Computed values

the reaction Ti(CH3)2Cp2* → Ti(CH3)Cp2* + CH3* on Si-terminated C49-TiSi2(021) (axes a < c < b); rev-vdW-DF2 (remark: this method missed its lab check; only an estimate, as no saddle converged); activation energy from the adsorbed reactant 0.30 eV; TS energy vs. gas-phase reactant -0.96 eV
CH<sub>3</sub>CH(CH<sub>2</sub>)NC(CH<sub>3</sub>)O(ads) → CH<sub>3</sub>CH(CH)NC(CH<sub>3</sub>)O(ads) + H(ads) on the Co(0001) surface; r2SCAN+rVV10//rev-vdW-DF2 (remark: the same calculation in rev-vdW-DF2 missed its lab check); activation energy from the adsorbed reactant 0.66 eV
elementary step HCHO* → CH<sub>2</sub>* + O* at the Al/Rh-terminated (110) surface of RhAl; optB88-vdW//rev-vdW-DF2 (remark: the same calculation in rev-vdW-DF2 missed its lab check); activation energy from the adsorbed reactant 0.45 eV; TS energy vs. gas-phase reactant -0.78 eV
surface reaction cyclo[CH(SiCl<sub>3</sub>)CHCHCHCH]* → (C5H5)* + SiCl<sub>3</sub>* over the Ni/Si-terminated (111) plane of NiSi; r2SCAN+rVV10//rev-vdW-DF2 (remark: the same calculation in rev-vdW-DF2 missed its lab check); activation energy from the adsorbed reactant 1.52 eV; TS energy vs. gas-phase reactant -0.75 eV